With HSE06, we obtain for substitutional Nb (NbGe) in alpha-Ge (at the measured lattice, charge -1, spin 1, about Td symmetry, nucleus: Nb with 4 Ge at 2.53 Å, part of the defect and with the most spin) (remark: not checked against measurements) a nuclear quadrupole coupling constant for niobium-93 of 0.00 MHz. Calculations on La on Zr's site next to Nb on Zr's site in monoclinic ZrO2 (space group P21/c) (charge +1, spin 1/2, about C1 symmetry, nucleus: Nb with 7 O at 1.87 to 2.30 Å, part of the defect, 4.65 Å from the atom with the most spin) with PBEsol on HSE06 geometries (remark: not checked against measurements; a lower, rearranged state exists; the sign means little, as η is near 1) yield a nuclear quadrupole coupling constant for niobium-93 of -74.6 MHz.